First-principles data

amorphous 3:2:1 indium-gallium-zinc oxide, Ga atom (neighbours O at 1.85, 1.85 and 1.90 Å; nearest metal Ga at 3.03 Å; 2.02 Å from the defect) with the most spin in its sphere at an O vacancy holding one H (charge 0; as H on metal; the missing O was bonded to 2 In, 1 Ga and 1 Zn; nearest metals Zn at 1.9 Å, Ga at 2.0 Å, In at 2.5 Å, In at 3.0 Å and In at 3.6 Å) by HSE06 on r2SCAN geometries (remark: not checked against measurements; a learned potential made the glass; it may ionize in a larger cell; this method's Ga and In couplings were 30 to 70% too small in two measured radicals; the isotropic part lacks core polarization; this form is never the stable one in HSE06) => Ga-69 isotropic HFCC 2652 MHz, principal hyperfine parameter Aii(⁶⁹Ga), smallest by absolute value 2585 MHz, principal value of A(⁶⁹Ga) with the second-largest magnitude 2587 MHz, principal value of A(⁶⁹Ga) with the largest magnitude 2785 MHz